DFT results

According to MACE-MPA-0 (machine-learned potential), monoclinic Al2Co3NiPtTi3 in Cm (ε_[010] = -2.4%, uniaxial) has a cell volume per atom of 13.2 A^3/atom. According to PBEsol, tetragonal Al2Co4MoTa in P4/mmm has a cell volume per atom of 12.5 A^3/atom. At the r2SCAN level, rhombohedral KSbTe2 in R3m shows a K_0 of 29 GPa. At the HSE03 level, monoclinic Mo4ReS9Te in Cm (under biaxial strain of -1.6% in the (001) plane) shows a net spin moment of 0.05 Bohr magnetons per atom. According to GAM, trigonal Hg3STe2 in P3m1 (cell parameters taken from Cd3STe2) has an arithmetic mean of the Voigt and Reuss shear moduli of 9.84 GPa, a Young's modulus E in the Hill approximation of 26.97 GPa, an elastic stiffness constant C11 of 46.87 GPa, an elastic stiffness constant C12 of 32.15 GPa, an elastic stiffness constant C13 of 23.20 GPa and an elastic stiffness constant C33 of 63.52 GPa. At the PET-OMat-S (machine-learned potential) level, monoclinic HgMgSe4Sn2 in P2/m shows a formation enthalpy of -0.51 eV/atom. According to HSE06+D3, monoclinic C6H18Cl4P2Si in P2_1/c (under 2 GPa pressure) has a longest center-to-vertex distance in the H coordination polyhedron of 1.090 Å and a ΔV/V of -10.73 %. At the PBEsol+SOC level, CaPdSb in P63/mmc shows an average DOS within approximately ±0.2 eV of the Fermi level of 0.867 states/eV per atom.